Compound	Space group	System	Method	Remark	Result
MoSe2	No. 12	P = 1.5 GPa	r²SCAN+rVV10	-	volume 20.3 Å³ per atom
TaNi7	Fm-3m	-	r²SCAN	doubtful	energy of formation -0.09 eV per atom
Zr6Ge2N	No. 162	+1% (11-20) biaxial strain	HSE	-	density of states within about 0.2 eV of the Fermi level 0.583 states/eV per atom; energy relative to the unstrained cell 1.580 meV/atom; mean in-plane stress, positive in tension 1.347 GPa
Fe4Ni5Pt	No. 38	-	r²SCAN	-	volume 11.6 Å³ per atom
Pd4Ag5	No. 71	-	r²SCAN+D3(BJ)-ATM	-	density of states within about 0.2 eV of the Fermi level 0.372 states/eV per atom
ordered Mo1.5W0.5TiC3	No. 164	-	HSE	-	density of states within about 0.4 eV of the Fermi level 0.334 states/eV per atom
Pt3Ni	P4/mmm	+1.6% uniaxial strain along [001], other dimensions held	r²SCAN	-	density of states within about 0.2 eV of the Fermi level 0.817 states/eV per atom; mean Fermi velocity 4.896 10⁵ m/s; spin polarisation near the Fermi level -31.46 %; largest spin moment on one atom 1.079 μB; energy relative to the unstrained cell 3.595 meV/atom; uniaxial stress, positive in tension 5.014 GPa
Ti2Cu7	C2/m	-	EAM (force field)	-	volume 13.3 Å³ per atom
ordered Zn0.75Hg0.25S0.25Se0.75	No. 6	-	Stillinger-Weber (force field)	-	volume 23.3 Å³ per atom
Au3Ag4	Immm	+1.5% uniaxial strain along [100]	r²SCAN	-	lattice constant a 2.947 Å; lattice constant b 4.083 Å; lattice constant c 20.30 Å; density 13.90 g/cm³; mean distance to the nearest neighbour 2.895 Å; shortest distance from Ag to its first shell of neighbours 2.889 Å
ordered In0.5Al0.5Te	No. 8	under uniaxial strain of -1.5% in the [100] direction	r²SCAN	-	volume 32.7 Å³ per atom
RhNiSi3Ge	No. 6	-	r²SCAN	-	energy of formation -0.35 eV per atom